At the r2SCAN on HSE06 geometries level, N_i in 3C-silicon carbide (3C polytype, charge 0, spin 1/2, about C2v symmetry, nucleus: Si with 1 N at 1.70 Å and 3 C at 1.85 to 1.90 Å, 2.52 Å from the atom with the most spin, mean of 2 alike) (remark: the isotropic part lacks core polarization) shows an isotropic hyperfine constant a(²⁹Si) of -79.6 MHz and a ²⁹Si anisotropic hyperfine parameter b (with A∥ = a + 2b) of -4.51 MHz.
According to PBEsol on HSE06 geometries, Sn on Si's site next to interstitial F in diamond cubic Si in Fd-3m (charge 0, spin 1/2, about Cs symmetry, nucleus: Si with 3 Si at 2.33 Å and 1 Sn at 2.51 Å, 2.51 Å from the atom with the most spin) (remark: this charge is never the stable one; probably depends on the cell's size; the isotropic part lacks core polarization) has an isotropic hyperfine constant a(²⁹Si) of -29.3 MHz and a ²⁹Si anisotropic hyperfine parameter b (with A∥ = a + 2b) of -2.92 MHz.
According to HSE06, the N_O–N_O complex in low quartz (silica) (charge -1, spin 1/2, about C1 symmetry, nucleus: Si with 1 N at 1.63 Å and 3 O at 1.64 to 1.65 Å, 3.56 Å from the atom with the most spin) (remark: HSE06, which gave the structure, may spread the hole too far; the isotropic part lacks core polarization) has an isotropic hyperfine constant a(²⁹Si) of 13.2 MHz and a ²⁹Si anisotropic hyperfine parameter b (with A∥ = a + 2b) of -1.99 MHz.
According to r2SCAN on HSE06 geometries, the V_N–H_i complex in beta-silicon nitride (charge -3, spin 1/2, on the N site with 3 Si at a mean 1.74 Å, about Cs symmetry, nucleus: Si with 4 N at 1.69 to 1.77 Å, 3.41 Å from the atom with the most spin) (remark: the isotropic part lacks core polarization) has an isotropic hyperfine constant a(²⁹Si) of -48.2 MHz and a ²⁹Si anisotropic hyperfine parameter b (with A∥ = a + 2b) of -2.33 MHz.